Computed values

| compound | symmetry | method | result |
|---|---|---|---|
| antiperovskite Mn3HgN | - | r²SCAN | theoretical density 9.14 g/cc; cohesion energy 3.32 eV per atom; DOS(EF) 0.521 per eV per atom |
| K2Au3S2I | R-3m | r²SCAN | theoretical density 5.86 g/cc; energy relative to the most stable decomposition products 44 meV/atom; cohesion energy 3.17 eV per atom |